DFT results

CdKP3(111) surface (P2_12_12_1)
functional: r²SCAN
remark: may be polar
surface energy per unit area: 0.43 J/m2

As4FeMn5(102) surface (P-4m2)
functional: r²SCAN
surface energy per unit area: 0.63 J/m2